DFT results

Crystal & Symmetry & System & Functional & Result \\
\hline
GaAl3C2O2 & Fmm2 & -0.8% [010] uniaxial strain & DFT-r2SCAN & maximum first-shell Ga–neighbour separation r_max 1.905 Å; mean lateral strain ε_lat 0.233 % \\
InGa6P7 & Imm2 & +1.6% biaxial strain in the (001) plane & DFT-PBEsol & maximum first-shell Ga–neighbour separation r_max 2.386 Å; out-of-plane strain ε_⊥ for the (001) orientation -1.497 % \\
Al4GaN5 & Immm & under 9 GPa pressure & DFT-r2SCAN & maximum first-shell Ga–neighbour separation r_max 2.061 Å; ΔV/V -3.066 % \\
GaCl2I & P-1 & under 1 GPa pressure & HSE06+D3 & maximum first-shell Ga–neighbour separation r_max 2.136 Å; ΔV/V -11.14 % \\